compound	symmetry	theory	bulk modulus B [GPa]
niobium molybdenum carbide (NbMoC)	Fdd2, no. 43	r2SCAN	273